Computed values

[PBEsol] NaHoO2 (R-3m, no. 166) (remark: 4f moments left out): magnetization M = 0.00 μB/atom
[r2SCAN] LaGaAl (I41md): magnetization M = 0.00 μB/atom
[LDA] Ti2OTe2 (I4/mmm): magnetization M = 0.00 μB/atom
[r2SCAN] RaMn2ThO6 (P4/mmm, no. 123): magnetization M = 0.80 μB/atom
[r2SCAN+rVV10] Ba3Gd2Th5As10 (R-3m, no. 166) (remark: the magnetic order is undecided): magnetization M = 0.00 μB/atom
[PBE] CaCu2 (P6/mmm, no. 191): magnetization M = 0.00 μB/atom
[r2SCAN] NaBaTiNbO6 (F-43m, no. 216): magnetization M = 0.00 μB/atom
[r2SCAN+rVV10] PbBiO2Br (P4/nmm, no. 129): magnetization M = 0.01 μB/atom
[r2SCAN+U] LuFeO2(OH)2 (Cc, no. 9): magnetization M = 0.00 μB/atom
[r2SCAN+U] Zr2V3F15 (P2/m, no. 10): magnetization M = 0.00 μB/atom
[r2SCAN] TlHg(NO2)3 (R3): magnetization M = 0.00 μB/atom
[r2SCAN+U] KFe2SbO5 (P2/c, no. 13): magnetization M = 0.00 μB/atom